Formula  Space group  Case  Functional  Remark  Result
Ba₃ZnHgP₄  Cm, No. 8  -  AM05  -  volume 26.0 Å³/atom
LaPtAuAl₅  Imm2, No. 44  -  TM  -  calculated band gap 0.00 eV
FeN₄(110) surface  P1̄, No. 2  t_film = 5.3 Å  DFT-r2SCAN  -  surface energy 1.66 J/m2
RbKBi₂O₄  C2, No. 5  -  SevenNet-0 (machine-learned potential)  -  volume 21.7 Å³/atom
L12 Ag₃In  -  niobium substituting for silver, 1-in-24 replacement  DFT-r2SCAN  -  density of states within about 0.4 eV of the Fermi level 0.312 states/eV per atom
HfRe₂S₃Se₂Te  Cm, No. 8  -  PET-OMAD-S (machine-learned potential)  doubtful: it includes the strain energy of another functional's geometry  energy of mixing from Hf3S3Se2Te and Re3S3Se2Te in the Cm structure -70.09 meV/atom
In4AlP2As3  Cm  -  DFT-r2SCAN  -  lattice constant a 7.268 Å; lattice constant b 4.197 Å; lattice constant c 17.35 Å
Zr3IrRhNiAl3  P3  neutral Zr-on-Al antisite, 27-atom cell, from the pure elements  DFT-HSE06  doubtful: it includes the strain energy of another functional's geometry  formation energy 1.59 eV
Sr₈RhAu₂  C2/m, No. 12  -  DFT-r2SCAN  -  lattice constant a 13.41 Å; lattice constant b 9.655 Å; lattice constant c 7.364 Å
AsPN₂F₄  Cm, No. 8  -  DD-RSH-CAM  -  calculated band gap 9.02 eV
Ca₄Mg₆ZnIn₃  P1, No. 1  -  DFT-r2SCAN  -  formation energy -0.27 eV/atom
BeHg₃Zn₂Te₆  Cm, No. 8  neutral vacancy on the zinc sublattice (site 2 of 2), 36-site supercell, all Δμ = 0 relative to the elemental phases  PBEsol+D3(BJ)  doubtful: it includes the strain energy of another functional's geometry  formation energy 1.92 eV
Ni₃CuAl₂(110) surface  P4/mmm, No. 123  t_film = 8.2 Å  DFT (LDA)  -  density of states within about 0.2 eV of the Fermi level 0.497 states/eV per atom
Zr₅Te₄  I4/m, No. 87  indium substituting for zirconium (12-fold site), 1-in-15 replacement  DFT (LDA)  doubtful: it includes the strain energy of another functional's geometry  substitution energy 0.70 eV
CdZn₂STe₂(010) surface  Imm2, No. 44  t_film = 12.8 Å  DFT-HSE06  -  surface energy 0.30 J/m2
CaPtAuAl₂  P4/nmm, No. 129  -  r2SCAN+SOC  -  density of states within about 0.4 eV of the Fermi level 0.471 states/eV per atom
In₂SnSe(110) surface  I4̄2d, No. 122  t_film = 4.5 Å  DFT-PBEsol  -  electron affinity 3.74 eV
Na₂BiInSe₄  P2/m, No. 10  -  r2SCAN+rVV10  -  formation energy -0.92 eV/atom
MgCd2SnO4  Amm2  neutral Mg interstitial, 32-atom cell  MS1  doubtful  net spin moment of the cell 0.222 μB; largest spin moment on one atom 0.051 μB
Ba₃Ti₂PbO₉  P3̄m1, No. 164  neutral barium self-interstitial, 30-site supercell, all Δμ = 0 relative to the elemental phases  DFT-PBEsol  doubtful: the cell isn't fully relaxed  formation energy 4.07 eV
RaSr₃S₄  Cmmm, No. 65  neutral strontium self-interstitial, 32-site supercell, all Δμ = 0 relative to the elemental phases  DFT-r2SCAN  -  formation energy 4.18 eV
Ti₄MoWCr₆  I4/mmm, No. 139  -  MACE-MPA-0 (machine-learned potential)  -  transverse speed of sound in a polycrystal 2.638 km/s; elastic Debye temperature 366.5 K
Au2Cu2Sn3Bi  P3m1  (11-20) surface, 6.4 Å film  DFT-r2SCAN  -  surface energy 0.72 J/m2
LaZr₄Se₈  R3̄m, No. 166  hafnium substituting for zirconium (site 2 of 2), 1-in-16 replacement  DFT-PBEsol  -  density of states within about 0.4 eV of the Fermi level 0.385 states/eV per atom